Computed values

SevenNet-l3i5+D3(BJ) (machine-learned potential) gives tetradymite-type Sb2SeTe2 ((0001)-plane biaxial strain: -2%) a strain energy per atom of 4.090 meV per atom and a ⟨σ∥⟩ (tension positive) of -1.123 GPa.
PET-OMAD-S (machine-learned potential) predicts that RuCu2Al6 (space group I4/mmm) (+3% biaxial strain in the (001) plane) has a strain energy per atom of 12.61 meV per atom and a ⟨σ∥⟩ (tension positive) of 3.974 GPa.
DFT-PBEsol gives Cs3CuO (space group P63/mmc) (uniaxial strain ∥ [1-100]: -1%) a strain energy per atom of 0.187 meV per atom.
GFN1-xTB (tight binding) predicts that ordered Si0.5Ge0.5 (space group P-3m1) ((11-20) in-plane biaxial strain of +2.4%, no out-of-plane cell relaxation) has a strain energy per atom of 14.06 meV per atom and a ⟨σ∥⟩ (tension positive) of 3.789 GPa.
MACE-MPA-0 (machine-learned potential) predicts that LaFePtGe2 (space group I-4m2) ((001)-plane biaxial strain: +1.5%) has a strain energy per atom of 2.879 meV per atom and a ⟨σ∥⟩ (tension positive) of 1.626 GPa.
MACE-MPA-0 (machine-learned potential) predicts that Ti2CuAl3 (space group Cm) (+0.75% biaxial strain in the (010) plane) has a strain energy per atom of 0.757 meV per atom and a ⟨σ∥⟩ (tension positive) of 1.044 GPa.
MACE-MPA-0 (machine-learned potential) predicts that ordered Sn0.5Si0.5O2 (space group P2) ((010)-plane biaxial strain: +1.6%) has a strain energy per atom of 1.827 meV per atom and a ⟨σ∥⟩ (tension positive) of 1.183 GPa.
DFT-PBEsol predicts that Hf2ZrNbO8 (space group Amm2) (uniaxial strain ∥ [100]: +0.75%) has a strain energy per atom of 0.438 meV per atom and an applied uniaxial stress (σ > 0 for tension) of 1.910 GPa.
DFT-PBEsol predicts that GaAl6P7 (space group R3m) (under uniaxial strain of +3% in the [1-100] direction, other dimensions fixed) has a strain energy per atom of 8.673 meV per atom and an applied uniaxial stress (σ > 0 for tension) of 4.513 GPa.
PET-OMAD-S (machine-learned potential) gives Hf2Ti2C3N (space group R-3m) (uniaxial strain ∥ [0001]: +3%) a strain energy per atom of 11.59 meV per atom and an applied uniaxial stress (σ > 0 for tension) of 11.30 GPa.
PET-OMAD-S (machine-learned potential) predicts that ordered WGe0.5Si1.5 (space group Amm2) ((100)-plane biaxial strain: +1.5%) has a strain energy per atom of 9.602 meV per atom and a ⟨σ∥⟩ (tension positive) of 7.188 GPa.
MACE-MPA-0 (machine-learned potential) predicts that Sn2CGe (space group R3m) (+0.75% biaxial strain in the (0001) plane) has a strain energy per atom of 0.799 meV per atom and a ⟨σ∥⟩ (tension positive) of 0.770 GPa.
PET-MAD-S 1.6 (machine-learned potential) gives TaNb5N6 (space group C2/m) ((001)-plane biaxial strain: +1%) a strain energy per atom of 3.403 meV per atom and a ⟨σ∥⟩ (tension positive) of 4.946 GPa.
PET-OMat-S (machine-learned potential) predicts that CdZn2O3 (space group Cm) (uniaxial strain ∥ [010]: +1%) has a strain energy per atom of 0.409 meV per atom and an applied uniaxial stress (σ > 0 for tension) of 0.942 GPa.
PBE+D3(BJ) predicts that ordered Cd0.75Hg0.25S0.5Se0.5 (space group Pmm2) ((100) in-plane biaxial strain of +1.5%, no out-of-plane cell relaxation) has a strain energy per atom of 4.511 meV per atom and a ⟨σ∥⟩ (tension positive) of 1.697 GPa.
SevenNet-l3i5 (machine-learned potential) gives BaSrZr2O6 (space group Imm2) (+2.4% uniaxial strain along [001], other dimensions held) a strain energy per atom of 7.068 meV per atom and an applied uniaxial stress (σ > 0 for tension) of 6.211 GPa.
MACE-MPA-0+D3(BJ) (machine-learned potential) gives an atomically thin sheet of SnPtS2Se2 (uniaxial strain of +0.5% in the sheet plane, transverse to the shortest primitive vector) a strain energy per atom of 0.200 meV per atom and a 2D uniaxial stress σ (positive in tension) of 0.329 N/m.
DFT-PBE gives NaMgAs (space group P4/nmm) (uniaxial strain ∥ [001]: +0.75%) a strain energy per atom of 0.166 meV per atom and an applied uniaxial stress (σ > 0 for tension) of 0.402 GPa.
PET-OMat-S+D3(BJ) (machine-learned potential) predicts that ordered GaTe0.5Se0.5 (space group P3m1) ((0001)-plane biaxial strain: +1.6%) has a strain energy per atom of 4.001 meV per atom and a ⟨σ∥⟩ (tension positive) of 1.445 GPa.
PET-OMAD-S (machine-learned potential) predicts that Nb2AlC MAX phase (space group P63/mmc) (-0.8% biaxial strain in the (11-20) plane) has a strain energy per atom of 1.950 meV per atom and a ⟨σ∥⟩ (tension positive) of -2.786 GPa.
MACE-MPA-0 (machine-learned potential) gives CdGeO3 (space group R-3c) ((0001) in-plane biaxial strain of +2%, no out-of-plane cell relaxation) a strain energy per atom of 11.94 meV per atom and a ⟨σ∥⟩ (tension positive) of 8.445 GPa.
PET-OMat-S (machine-learned potential) predicts that B2Nb2SO7 (space group Cm) ((010)-plane biaxial strain: -1%) has a strain energy per atom of 2.803 meV per atom and a ⟨σ∥⟩ (tension positive) of -4.335 GPa.
MACE-MPA-0 (machine-learned potential) predicts that Ti2GeSi3 (space group C222) (-1.2% uniaxial strain along [001]) has a strain energy per atom of 1.580 meV per atom and an applied uniaxial stress (σ > 0 for tension) of -2.894 GPa.
SevenNet-l3i5 (machine-learned potential) gives Hf4TiCN4 (space group R3m) (-0.75% uniaxial strain along [11-20]) a strain energy per atom of 0.616 meV per atom and an applied uniaxial stress (σ > 0 for tension) of -2.292 GPa.
DFT-PBEsol predicts that Cu3Au-type Pd3Sn (uniaxial strain ∥ [111]: -0.5%) has a strain energy per atom of 0.354 meV per atom and an applied uniaxial stress (σ > 0 for tension) of -1.099 GPa.
SevenNet-l3i5+D3(BJ) (machine-learned potential) predicts that low-temperature 4H-SrMnO3 ((001) in-plane biaxial strain of +3%, no out-of-plane cell relaxation) (remark: not the ground state) has a strain energy per atom of 17.06 meV per atom and a ⟨σ∥⟩ (tension positive) of 6.981 GPa.
DFT-PBE predicts that ZrSiC2 (space group P3m1) ((0001)-plane biaxial strain: -2%) has a strain energy per atom of 10.91 meV per atom and a ⟨σ∥⟩ (tension positive) of -6.591 GPa.
PET-OMat-S+D3(BJ) (machine-learned potential) predicts that ordered Al0.5Ga0.5N (space group P4/mmm) (uniaxial strain ∥ [110]: +0.5%) has a strain energy per atom of 0.200 meV per atom and an applied uniaxial stress (σ > 0 for tension) of 1.419 GPa.
PET-OMAD-S (machine-learned potential) gives TiNbN2 (space group P4/mmm) ((001)-plane biaxial strain: -2.4%) a strain energy per atom of 24.68 meV per atom and a ⟨σ∥⟩ (tension positive) of -18.01 GPa.
DFT-PBE gives In5AlSb6 (space group Cm) (uniaxial strain ∥ [010]: +1.5%) a strain energy per atom of 0.986 meV per atom and an applied uniaxial stress (σ > 0 for tension) of 0.674 GPa.
EAM (force field) predicts that L10 AuAg (uniaxial strain ∥ [100]: +1.5%) has a strain energy per atom of 1.206 meV per atom and an applied uniaxial stress (σ > 0 for tension) of 1.478 GPa.
SevenNet-0 (machine-learned potential) predicts that NbMoCN (space group C2) ((001)-plane biaxial strain: -3%) has a strain energy per atom of 27.59 meV per atom and a ⟨σ∥⟩ (tension positive) of -13.81 GPa.